r2SCAN run on Ni9RuGa2 (P4/mmm) finished: permittivity at 633 nm (ε1) = -15, permittivity at 633 nm (ε2) = 28
r2SCAN run on Sc4Au5Al (P4/mmm) finished: permittivity at 633 nm (ε1) = -6.5, permittivity at 633 nm (ε2) = 10
r2SCAN run on Ba2AgAu6Bi (C2/m) finished: permittivity at 633 nm (ε1) = -7.6, permittivity at 633 nm (ε2) = 19
r2SCAN run on Sc2TiRu3 (P4/mmm) finished: permittivity at 633 nm (ε1) = 8.9, permittivity at 633 nm (ε2) = 21
r2SCAN run on Hf4Zn2Al5 (P2/m) finished: permittivity at 633 nm (ε1) = 1.5, permittivity at 633 nm (ε2) = 25
r2SCAN run on Y2Ru5Al9 (I4/mmm) finished: permittivity at 633 nm (ε1) = 7.9, permittivity at 633 nm (ε2) = 22
r2SCAN run on ZrTa5C5 (C2/m) finished: permittivity at 633 nm (ε1) = 5.3, permittivity at 633 nm (ε2) = 19
r2SCAN run on CaMoB3 (P21/m) finished: permittivity at 633 nm (ε1) = 2.3, permittivity at 633 nm (ε2) = 18